Simulation summary

* chlorinated m-HfO2(-111) with 9.2 Cl/nm², ligand transfer Cl* + Hdmae → dmae* + HCl (dmae = 2-dimethylaminoethoxide), which hands dmae to a top Hf atom (originally bonded to 4 O and 3 Cl), surface unit cell of 1.31 nm²: HSE06-D3(BJ)//r²SCAN+rVV10 (remark: r2SCAN+rVV10 missed its lab check on barriers; a far lower form of the product probably exists; a lower path may exist; includes the strain of a crowded layer) reverse activation energy from the adsorbed products 1.59 eV